When wurtzite ZnS containing 16.7 at.% cadmium relative to total cations (zero stress, single Zn₄₀Cd₈S₄₈ SQS, monodomain state) is calculated with hybrid DFT (HSE06) (remark: not checked against measurements), the piezoelectric constant e33 is 0.21 C/m², the piezoelectric constant e31 is -0.15 C/m², the piezoelectric constant e15 is -0.11 C/m² and the piezoelectric constant e31,f of a clamped film is -0.22 C/m².
We ran DFT (LDA) on polar orthorhombic (Pca21) ZrO2 with Gd on 12.5% of the cation sites and compensating vacancies on 3.12% of the O sites ((001) film at +2% biaxial strain, one quasi-random Zr28Gd4O62 cell, single domain, axis 1 the long one and 3 along the polarization as counted from fluorite) (remark: not checked against measurements; a more distorted form of the stress-free polar phase is lower) and found that its piezoelectric constant e33 is -1.86 C/m², its piezoelectric constant e31 is -1.03 C/m², its piezoelectric constant e32 is -1.21 C/m², its piezoelectric constant e15 is -0.13 C/m² and its piezoelectric constant e24 is 0.69 C/m².
When polar orthorhombic (Pca21) HfO2 with N on 3.12% of the anion sites and compensating vacancies on 1.56% of the O sites ((001) film at -2% biaxial strain, Hf32O61N2 cell, single domain, axis 1 the long one and 3 along the polarization as counted from fluorite) is calculated with DFT (LDA) (remark: not checked against measurements), the piezoelectric constant e33 is -0.66 C/m², the piezoelectric constant e31 is -0.58 C/m², the piezoelectric constant e32 is -1.29 C/m², the piezoelectric constant e15 is 0.06 C/m² and the piezoelectric constant e24 is 0.82 C/m².
We ran hybrid DFT (HSE06) on polar orthorhombic Hf₀.₅Zr₀.₅O₂ (space group 29) with cation-site Pr at 12.5% and compensating O vacancies on 3.12% of the O sublattice (fully relaxed, one Hf₁₄Zr₁₄Pr₄O₆₂ special quasirandom structure (SQS), single-domain, x_1 along the long axis and x_3 along P, with P referenced to fluorite) (remark: not checked against measurements) and found that its piezoelectric constant e33 is -0.89 C/m², its piezoelectric constant e31 is -0.93 C/m², its piezoelectric constant e32 is -1.15 C/m², its piezoelectric constant e15 is -0.01 C/m² and its piezoelectric constant e24 is 0.60 C/m².
When Se-for-anion substituted Pca21 HfO₂, 6.25% of the anion sites (at zero stress, Hf₃₂O₆₀Se₄ supercell without domain walls, tensor axes: 1 long axis, 3 along P (P = 0 in fluorite)) is calculated with hybrid DFT (HSE06) (remark: not checked against measurements), the piezoelectric constant e33 is -1.45 C/m², the piezoelectric constant e31 is -1.22 C/m², the piezoelectric constant e32 is -0.76 C/m², the piezoelectric constant e15 is -0.14 C/m² and the piezoelectric constant e24 is 0.39 C/m².
We ran r2SCAN+rVV10 on wurtzite GaN co-doped with Zn (8.33% of cation sites) and Hf (8.33% of cation sites) ((0001) film, +2% biaxial strain, one Ga₄₀Zn₄Hf₄N₄₈ SQS, single-domain) (remark: not checked against measurements) and found that its piezoelectric constant e33 is 1.52 C/m², its piezoelectric constant e31 is -0.33 C/m², its piezoelectric constant e15 is -0.18 C/m² and its piezoelectric constant e31,f of a clamped film is -0.83 C/m².
When polar orthorhombic (Pca21) ZrO₂ with Mg on 6.25% of the cation sites and Nb on 12.5% of the cation sites (fully relaxed, one Zr₂₆Nb₄Mg₂O₆₄ special quasirandom structure (SQS), single-domain, x_1 along the long axis and x_3 along P, with P referenced to fluorite) is calculated with DFT (r2SCAN) (remark: not checked against measurements), the piezoelectric constant e33 is -1.70 C/m², the piezoelectric constant e31 is -2.92 C/m², the piezoelectric constant e32 is -2.21 C/m², the piezoelectric constant e15 is -0.40 C/m² and the piezoelectric constant e24 is 0.79 C/m².
We ran DFT (PBEsol) on polar orthorhombic ZrO₂ whose cation sites are 3.12% Y and 3.12% Gd, with 1.56% of the O sites vacant to compensate (fully relaxed, one Zr₃₀YGdO₆₃ special quasirandom structure (SQS), single-domain, x_1 along the long axis and x_3 along P, with P referenced to fluorite) (remark: not checked against measurements) and found that its piezoelectric constant e33 is -1.46 C/m², its piezoelectric constant e31 is -1.19 C/m², its piezoelectric constant e32 is -1.70 C/m², its piezoelectric constant e15 is -0.19 C/m² and its piezoelectric constant e24 is 0.74 C/m².
When wurtzite GaN co-doped with Ca (8.33% of cation sites) and Nb (4.17% of cation sites) (zero stress, single Ga₄₂Ca₄Nb₂N₄₈ SQS, monodomain state) is calculated with DFT (LDA) (remark: not checked against measurements), the piezoelectric constant e33 is 1.05 C/m², the piezoelectric constant e31 is -0.47 C/m², the piezoelectric constant e15 is -0.32 C/m² and the piezoelectric constant e31,f of a clamped film is -0.85 C/m².